pristine rutile TiO₂(110) after substitution of 2 Br for each of 2.6 O/nm², removal of one surface atom as TiBr4(g), 1.15 nm² surface cell by RPBE//r²SCAN+rVV10 (remark: not checked against measurements; a rebuilt layer, which a real surface needn't reach; an upper bound; sensitive to the slab's thickness) -> removal energy (at the easiest site found, with any ligands taken from the surface) 0.25 eV
initially bare wurtzite ZnO(101̄0) after O → 2 Br substitution of 0.7 O per nm², removal of one surface atom as ZnBr2(g), 1.34 nm² surface cell by r²SCAN+rVV10 (remark: not checked against measurements; an upper bound) -> removal energy (at the easiest site found, with any ligands taken from the surface) 3.85 eV
initially bare Si(111), with adatoms and rest atoms (2×2), after adsorbing 7.8 H per nm², removal of one surface atom as SiH4(g), 1.53 nm² cell by r²SCAN+rVV10 (remark: not checked against measurements; a rebuilt layer, which a real surface needn't reach; an upper bound) -> removal energy (at the easiest site found, with any ligands taken from the surface) 3.83 eV
GaN(0001), with OH on three in four of the top Ga atoms and H2O on the rest, after replacing 2.9 OH per nm² by Br, removal of one surface atom as GaBr3(g), 1.05 nm² cell by r²SCAN+rVV10 (remark: not checked against measurements; a rebuilt layer, which a real surface needn't reach; an upper bound; the polar slab has an unscreened field; the starting surface has a lower form) -> removal energy (at the easiest site found, with any ligands taken from the surface) 5.64 eV
Si₀.₅Ge₀.₅(100)-(2×1), with one H on each dimer atom, after replacing 4.9 H per nm² by Cl, removal of one surface atom as GeCl(g), 1.23 nm² surface cell by rev-vdW-DF2//r²SCAN+rVV10 (remark: not checked against measurements; an upper bound; one random arrangement of the alloy) -> removal energy (at the easiest site found, with any ligands taken from the surface) 4.49 eV
clean Cu(110) surface after uptake of 16.7 Br atoms/nm², removal of one surface atom as CuBr(g), 0.72 nm² surface cell by RPBE//r²SCAN+rVV10 (remark: not checked against measurements; a rebuilt layer, which a real surface needn't reach; an upper bound) -> removal energy (at the easiest site found, with any ligands taken from the surface) 1.50 eV
clean Ir(111) surface after uptake of 15.7 F atoms/nm², removal of one surface atom as IrF6(g), 0.76 nm² surface cell by r²SCAN+rVV10 (remark: not checked against measurements; an upper bound) -> removal energy (at the easiest site found, with any ligands taken from the surface) 6.04 eV
clean Al(111) surface after uptake of 3.6 H atoms/nm², removal of one surface atom as AlH(g), 0.83 nm² surface cell by r²SCAN+rVV10 (remark: not checked against measurements; an upper bound) -> removal energy (at the easiest site found, with any ligands taken from the surface) 3.39 eV
clean Ag(111) surface after uptake of 6.9 Cl atoms/nm², removal of one surface atom as AgCl(g), 0.86 nm² surface cell by rev-vdW-DF2//r²SCAN+rVV10 (remark: not checked against measurements; an upper bound) -> removal energy (at the easiest site found, with any ligands taken from the surface) 2.28 eV
fluorinated α-Al₂O₃ (0001) slab, 15.3 bridging F per nm², 0.7 O per nm² replaced by 2 F each, removal of one surface atom as AlF3(g), 1.37 nm² surface cell by r²SCAN+rVV10 (remark: not checked against measurements; a rebuilt layer, which a real surface needn't reach; an upper bound) -> removal energy (at the easiest site found, with any ligands taken from the surface) 3.88 eV
Ge(111), with one H on each top Ge atom, after replacing 7.2 H per nm² by I, removal of one surface atom as GeI(g), 1.25 nm² cell by HSE06//r²SCAN+rVV10 (remark: not checked against measurements; an upper bound) -> removal energy (at the easiest site found, with any ligands taken from the surface) 4.09 eV
hydroxylated rutile SnO2(110), with 4.7 terminal OH and 4.7 bridging OH per nm², after replacing 4.7 OH per nm² by Cl, removal of one surface atom as SnCl4(g), 1.29 nm² surface cell by rev-vdW-DF2//r²SCAN+rVV10 (remark: not checked against measurements; an upper bound; sensitive to the slab's thickness) -> removal energy (at the easiest site found, with any ligands taken from the surface) 5.86 eV
4H-SiC(0001), with one H on each top Si atom, after replacing 9.2 H per nm² by F, removal of one surface atom as SiF(g), 0.98 nm² surface cell by HSE06//r²SCAN+rVV10 (remark: not checked against measurements; a rebuilt layer, which a real surface needn't reach; an upper bound; on the hexagonally stacked one of this polytype's two terraces) -> removal energy (at the easiest site found, with any ligands taken from the surface) 9.49 eV
F/RuAl(110) with 1.0 F atoms nm⁻² adsorbed on the originally clean surface, removal of one surface atom as Ru(g), 1.00 nm² surface cell by r²SCAN+rVV10 (remark: not checked against measurements; an upper bound; r2SCAN+rVV10's magnetism here may be an artefact) -> removal energy (at the easiest site found, with any ligands taken from the surface) 6.73 eV
initially clean AlN(101̄0) with 4.3 adsorbed HF molecules per nm², removal of one surface atom as NH3(g), 0.93 nm² surface cell by rev-vdW-DF2//r²SCAN+rVV10 (remark: not checked against measurements; an upper bound) -> removal energy (at the easiest site found, with any ligands taken from the surface) 6.20 eV
clean Ru(0001) surface after uptake of 5.3 Br atoms/nm², removal of one surface atom as RuBr4(g), 0.76 nm² surface cell by RPBE//r²SCAN+rVV10 (remark: not checked against measurements; an upper bound) -> removal energy (at the easiest site found, with any ligands taken from the surface) 8.20 eV